Simulation summary

## gold silicide (Au3Si) in Fm-3m
GGA-PBEsol results
average volume per atom: 17.0 Å³ per atom

## SiO2 in C2/c
GGA-PBE results
lowest Γ-point phonon frequency excluding acoustic modes (imaginary reported as negative): 60.73 cm⁻¹
relative permittivity εr (electronic contribution, averaged over directions): 2.202
expt.: SiO2 (phase not stated): electronic permittivity 2.37

## TiSn2SiO8 in P-1
GGA-PBEsol results
bulk modulus B: 212 GPa

## rubidium lithium lead chloride (RbLiPb2Cl6) in P4/mmm
DFT-LDA results
average volume per atom: 33.2 Å³ per atom